{"compound": "BaScAu", "space_group": "P4/nmm", "system": "(100) surface, 14.5 Å film", "method": "BEEF-vdW", "remark": "doubtful: it includes the strain energy of another functional's geometry", "surface energy [J/m2]": 0.71}
{"compound": "IrMg3Y3Zn2", "space_group": "P-62m, no. 189", "system": "(10-10) facet, 12.3 Å thin film", "method": "r²SCAN", "surface energy [J/m2]": 1.14}
{"compound": "MgNY3", "space_group": "R-3c, no. 167", "system": "(10-10) facet, 5.9 Å thin film", "method": "PBEsol", "surface energy [J/m2]": 1.24}
{"compound": "In2Sn7", "space_group": "P-31m", "system": "(10-10) surface, 9.9 Å film", "method": "HSE06", "remark": "doubtful: it includes the strain energy of another functional's geometry", "surface energy [J/m2]": 0.38}
{"compound": "CuNb6Ni", "space_group": "I4/mmm, no. 139", "system": "(100) facet, 6.9 Å thin film", "method": "r²SCAN", "surface energy [J/m2]": 2.24}
{"compound": "Ga6PdRu5", "space_group": "Immm, no. 71", "system": "(001) facet, 12.7 Å thin film", "method": "r²SCAN", "surface energy [J/m2]": 1.91}
{"compound": "Ag7Cu3", "space_group": "P4mm, no. 99", "system": "(110) facet, 4.0 Å thin film", "method": "LDA", "remark": "doubtful: it includes the strain energy of another functional's geometry", "surface energy [J/m2]": 1.42}
{"compound": "Cs2TaBr6", "space_group": "Fm-3m", "system": "(110) surface, 3.8 Å film", "method": "PBEsol", "surface energy [J/m2]": 0.12}
{"compound": "Al5RhRu4", "space_group": "P4/m, no. 83", "system": "(101) facet, 10.8 Å thin film", "method": "N12", "remark": "doubtful: it includes the strain energy of another functional's geometry", "surface energy [J/m2]": 2.92}
{"compound": "CoCu4Al5", "space_group": "C2/m", "system": "(100) surface, 10.0 Å film", "method": "PBEsol", "surface energy [J/m2]": 1.85}
{"compound": "CoTi3", "space_group": "Imm2, no. 44", "system": "(100) facet, 5.7 Å thin film", "method": "PBEsol", "surface energy [J/m2]": 2.23}
{"compound": "NbAu4", "space_group": "I4/m", "system": "(100) surface, 9.6 Å film", "method": "HSE06", "remark": "doubtful: it includes the strain energy of another functional's geometry", "surface energy [J/m2]": 1.63}
{"compound": "Cs2MgSnTe4", "space_group": "I-42m, no. 121", "system": "(100) facet, 9.0 Å thin film", "method": "N12-SX", "remark": "doubtful: it includes the strain energy of another functional's geometry", "surface energy [J/m2]": 0.15}
{"compound": "InNbTa", "space_group": "I4mm, no. 107", "system": "(100) facet, 3.5 Å thin film", "method": "HSE06", "remark": "doubtful: it includes the strain energy of another functional's geometry", "surface energy [J/m2]": 2.19}
{"compound": "Pb6Se5", "space_group": "C2/m, no. 12", "system": "(010) facet, 19.0 Å thin film", "method": "MACE-MPA-0 (machine-learned potential)", "surface energy [J/m2]": 0.25}
{"compound": "Cu3Ge", "space_group": "Pm-3m", "system": "(111) surface, 14.8 Å film", "method": "LDA", "remark": "doubtful: it includes the strain energy of another functional's geometry", "surface energy [J/m2]": 1.42}
{"compound": "Hf2Si2TaZr", "space_group": "Fmm2, no. 42", "system": "(110) facet, 8.9 Å thin film", "method": "r²SCAN+SOC", "remark": "doubtful: it includes the strain energy of another functional's geometry", "surface energy [J/m2]": 2.43}
{"compound": "ordered Ba0.5Ca0.5As", "space_group": "P-6m2, no. 187", "system": "(11-20) facet, 7.1 Å thin film", "method": "rev-vdW-DF2", "remark": "doubtful: it includes the strain energy of another functional's geometry", "surface energy [J/m2]": 0.90}
{"compound": "Ba2ThCu2S5", "space_group": "C2/m", "system": "(010) surface, 8.1 Å film", "method": "N12", "remark": "doubtful: it includes the strain energy of another functional's geometry", "surface energy [J/m2]": 0.63}
{"compound": "KScSe2", "space_group": "R-3m, no. 166", "system": "(11-20) facet, 7.9 Å thin film", "method": "PBEsol", "surface energy [J/m2]": 0.51}
{"compound": "HfCrP", "space_group": "P-62m", "system": "(10-10) surface, 11.4 Å film", "method": "r²SCAN", "remark": "doubtful: it includes the strain energy of another functional's geometry", "surface energy [J/m2]": 2.12}
{"compound": "AgSnTe3Y", "space_group": "P2_1/m, no. 11", "system": "(010) facet, 8.5 Å thin film", "method": "HSE06", "surface energy [J/m2]": 0.31}
{"compound": "Cu2Sc2Zn3", "space_group": "C2/m, no. 12", "system": "(100) facet, 8.3 Å thin film", "method": "r²SCAN+D3(BJ)", "surface energy [J/m2]": 1.78}
{"compound": "AlCoNiPt", "space_group": "R3m, no. 160", "system": "(11-20) facet, 6.7 Å thin film", "method": "EAM (force field)", "surface energy [J/m2]": 1.95}